Simulation summary

Ta₇Ir₆ [R-3m, rhombohedral]
functional: HSE03
near-Fermi-level density of states (DOS, window half-width ≈ 0.4 eV): 0.706 states/eV per atom

HfZr3Sn2N2 [P3m1], Ti substituting for Zr (site 1 of 3), 1 in 12
functional: DFT-HSE06
remark: doubtful
near-Fermi-level density of states (DOS, window half-width ≈ 0.4 eV): 0.410 states/eV per atom

La2PtZn3Ga4 [P-4m2], neutral Pt vacancy, 40-atom cell
functional: DFT-HSE06
near-Fermi-level density of states (DOS, window half-width ≈ 0.4 eV): 0.348 states/eV per atom

La2Au3AgAl4 [P-4m2], neutral La vacancy, 30-atom cell
functional: DFT-HSE06
near-Fermi-level density of states (DOS, window half-width ≈ 0.4 eV): 0.425 states/eV per atom

MgY₂Rh₄P₃ [C222, orthorhombic], As_{P} (8-fold site), on 1 of 9 sublattice sites
functional: DFT-PBEsol
remark: doubtful: it relaxed to a cell whose proportions differ from the given one's by over 8%
near-Fermi-level density of states (DOS, window half-width ≈ 0.4 eV): 0.448 states/eV per atom

MgPd₁₄In [P4/mmm, tetragonal], In_{Pd}× (site 4 of 5), calculated in a cell of 32 atoms
functional: DFT-PBEsol
near-Fermi-level density of states (DOS, window half-width ≈ 0.4 eV): 1.098 states/eV per atom

Ta3ReSe8 [Imm2], As substituting for Se (site 3 of 4), 6.25% As
functional: v2-sregTM
remark: doubtful: the cells may differ in a second way, such as a distortion that only some of them made, so their differences needn't come from the stated change
near-Fermi-level density of states (DOS, window half-width ≈ 0.4 eV): 0.378 states/eV per atom

Ti₃Nb₃Ge₄ [C2, monoclinic]
functional: HSEsol
near-Fermi-level density of states (DOS, window half-width ≈ 0.4 eV): 0.285 states/eV per atom